DFT results

With r²SCAN+D3(BJ), we obtain for monoclinic Pd1 Se6 V2 (C2/m) a crystal density of 6.340 g/cm³, a mean nearest-neighbour distance of 2.470 Å, a cell parameter a of 12.96 Å, a b of 3.415 Å, a lattice parameter c of 8.310 Å and a β (conventional cell) of 103.6 °.
With TPSS, we obtain for trigonal C4 Hf1 Si1 Zr2 (P3m1) a theoretical E<sub>gap</sub> of 0.70 eV.
Calculations on orthorhombic Bi2 S7 Sr2 (Imma) (at 8 GPa) with PBEsol (remark: doubtful) yield an electronic DOS in a window of about ±0.4 eV centered on the Fermi energy of 0.261 states/eV per atom.
With MS1, we obtain for Co4CuAl3 (P4mm) an electronic DOS in a window of about ±0.2 eV centered on the Fermi energy of 0.340 states/eV per atom, a spin polarization around the Fermi energy of -3.89 % and a largest atomic spin magnetic moment of 1.940 Bohr magnetons.
Calculations on orthorhombic B4 Ta3 Ti1 (Pmm2) (-2.4% uniaxial strain along [001]) with r2SCAN yield a d<sub>max</sub> from Ta to its first coordination shell of 2.518 Å and an average transverse strain of 0.453 %.
Calculations on rhombohedral LiNbF<sub>6</sub> (lithium hexafluoroniobate) (R-3) with vdW-DF-cx (remark: doubtful: it relaxed to a cell whose proportions differ from the given one's by over 8%) yield a bulk modulus of 17 GPa.
With r²SCAN+rVV10, we obtain for TaReTe4 (Pmma) an effective mass of electrons of 1.41 m₀.
With r²SCAN+D3(BJ), we obtain for monoclinic C<sub>4</sub>H<sub>9</sub>NO<sub>4</sub>Se (Pc) (at 4.5 GPa) a directionally averaged hole effective mass (harmonic mean) of 1.344 m₀.